a bilayer of α-In2Se3-type Al2Te3 (fourfold side up) on α-In2Se3-type Al2Te3 (fourfold side down) in AbBcA BcAaB stacking (sites lettered from the bottom, anions in capitals) was studied in optB86b-vdW (remark: not checked against measurements; sensitive to the choice of valence shells), where its van der Waals gap (distance between facing atomic planes) equals 3.322 Å.
Within optB86b-vdW, a bilayer of GaSe-type Ga2SSe (S-Ga-Ga-Se from the bottom) on PtSe2 in AbC AccA stacking (sites lettered from the bottom, anions in capitals, strained to a common lattice) (remark: not checked against measurements; sensitive to the choice of valence shells) is found to have a van der Waals gap (distance between facing atomic planes) of 3.041 Å.
Within r²SCAN+rVV10, a bilayer of SnSSe (Se-Sn-S from the bottom) on ZrSe2 in AbC AcB stacking (sites lettered from the bottom, anions in capitals, strained to a common lattice) (remark: not checked against measurements) is found to have a van der Waals gap (distance between facing atomic planes) of 3.113 Å, an electrostatic potential difference (vacuum above minus vacuum below) of -229.4 mV, an interlayer shear phonon frequency with the layers treated as rigid of 16.3 1/cm, an out-of-plane rigid-layer mode frequency of 30.6 1/cm and an electron transfer between the layers (positive when the upper layer gains electrons) of -0.95 ×10¹² cm⁻².
Within optB86b-vdW, an antiparallel bilayer of GaSe-type AlTe in AbbA BaaB stacking (sites lettered from the bottom, anions in capitals) (remark: not checked against measurements; sensitive to the choice of valence shells) is found to have a van der Waals gap (distance between facing atomic planes) of 3.510 Å.